Calculated properties

L10 IrV, iridium-site antimony (Sb_Ir), 1 out of 16
functional: GGA-PBEsol
energy of substitution: 0.81 eV

monoclinic FeAg2GeSe4 (Pm), germanium-site antimony (Sb_Ge), 1 out of 4
functional: r2SCAN+rVV10
remark: doubtful: the moment doesn't fit the electron count, so bands are partly filled on this k-mesh
total spin magnetic moment of the cell: 0.869 Bohr magnetons
largest single-site spin moment (m_max): 3.433 Bohr magnetons

KNaC2 (Pnma), (010) surface, 13.6 Å film
functional: N12-SX
electron affinity (EA): 0.92 eV

FeSi-type AlPd, aluminum-site gallium (Ga_Al), 1 out of 16
functional: HSE
DOS within ~0.4 eV of EF: 0.233 states/eV per atom

YV2Al4 (I4/mmm), (101) surface, 8.2 Å film
functional: r²SCAN
surface energy per unit area: 1.86 J m⁻²

alpha-Pt2Si, platinum-site zinc (Zn_Pt), 1 out of 16
functional: HSEsol
DOS within ~0.4 eV of EF: 0.236 states/eV per atom

orthorhombic Ag5Pd(100) (Cmmm), thickness t = 8.1 Å
functional: r²SCAN
E_vac − EF: 4.36 eV

Rb2PtBr2I4 (I4/mmm), Cl substituting for Br, 1 in 8
functional: MN15
calculated largest Eg near the Fermi energy: 2.595 eV
calculated highest occupied to lowest unoccupied eigenvalue gap: 2.595 eV

tetragonal Zr3MgN4 (I4/mmm)
functional: r²SCAN
a: 4.528 Å
lattice parameter c: 9.107 Å
density: 6.295 g/cm3
average distance from each atom to its closest neighbor: 2.257 Å
minimum interatomic distance: 2.245 Å

monoclinic ordered TaTi3Si2.5Ge1.5 (Pm), tantalum-site molybdenum (Mo_Ta) (next to 3 Ge, 5 Si, 2 Ta and 2 Ti), 1 out of 4
functional: GGA-PBEsol
energy of substitution: 0.34 eV

triclinic InPS3Se (P1), sulfur-site oxygen (O_S) (site 2 of 3), 1 out of 18
functional: DD-PBE0
calculated largest Eg near the Fermi energy: 3.447 eV
calculated highest occupied to lowest unoccupied eigenvalue gap: 3.447 eV

MgC2 (P42/mnm), (110) surface, 5.5 Å film
functional: r2SCAN+rVV10
IP: 6.56 eV